Simulation summary

- AgCu2Sn in R3m, No. 160: PET-MAD-S 1.6 (machine-learned potential) E_f 0.12 eV/atom
- YScHf2O7 in C2, No. 5: DFT (PBEsol) E_f -3.53 eV/atom
- Tl3ScF6 in Fm-3m: DFT (PBEsol) (remark: doubtful: it includes the strain energy of another functional's geometry) E_f -2.57 eV/atom
- Sb2SiO5 in Cmc21: DFT-LDA E_f -2.17 eV/atom
- Sc2ZnSnO6 in P-6m2, No. 187: RPBE (remark: doubtful: it includes the strain energy of another functional's geometry) E_f -2.20 eV/atom
- Ni3Ga4B3O15 in P1, No. 1: PBE+U E_f -1.89 eV/atom
- LuCrAsS in P4/nmm, No. 129: PET-OMat-S (machine-learned potential) (remark: doubtful: it relaxed to a cell whose proportions differ from the given one's by over 8%) E_f -0.85 eV/atom
- SnSiGe in Cm, No. 8: DFT-LDA (remark: doubtful: it includes the strain energy of another functional's geometry) E_f 0.09 eV/atom
- InGaS3 in R3c: DFT (PBEsol) E_f -0.57 eV/atom
- TlCrMn2O6 in P21/c: PBE+U E_f -1.72 eV/atom
- ordered GdGa0.5Al0.5O3 in R3, No. 146: MACE-MPA-0 (machine-learned potential) E_f -3.00 eV/atom
- In2GaAl3N6 in Cm, No. 8: TPSS (remark: doubtful: it includes the strain energy of another functional's geometry) E_f -0.75 eV/atom
- InNbSe2Te2 in P-6m2, No. 187: r²SCAN+D3(BJ) E_f -0.36 eV/atom
- SnC5 in P3m1: optB88-vdW E_f 1.12 eV/atom
- InScO3 in R3c: DFT (PBE) (remark: doubtful: it includes the strain energy of another functional's geometry) E_f -2.47 eV/atom
- ordered Ga0.8Al0.2As0.2Sb0.8 in Cm, No. 8: DFT-LDA E_f -0.16 eV/atom